Simulation summary

Formula & System & Functional & Shortest Si–Pt bond length between adsorbate and surface [Å] & r$_{max}$(Cl–Si), adsorbate-internal bonds [Å] & d(Si–H) in the adsorbate [Å] \\
\hline
SiHCl2 adsorbed on Si-terminated PtSi(011) (axes b < a < c) precovered with 5.1 F per nm² & 1.58 nm² surface supercell & rev-vdW-DF2 & 2.44 & 2.08 & 1.48 \\